Calculated properties

Formula & Symmetry & Functional & Remark & Hole conductivity effective mass (directional harmonic mean) [m0] \\
\hline
CSiO$_4$ & No. 44 & TPSS & doubtful & 1.549 \\